First-principles data

Compound	Symmetry	Case	Functional	Result
CaMn2As2	P-3m1	Bi substituting for As, 1 in 12	DFT-LDA	computed HOMO-LUMO energy gap ΔE_HL 0.000 eV
InGaS3 (indium gallium sulfide)	No. 169	Cd_In, 1 out of 6	r2SCAN meta-GGA	ΔE_sub 1.53 eV
MgZn6Ga2	Immm	-	r2SCAN+D3(BJ)	V/N 15.7 A^3/atom
Ti2ZnAl3	P63/mmc	(10-10) surface, 13.3 Å film	r2SCAN+rVV10	WF 4.23 eV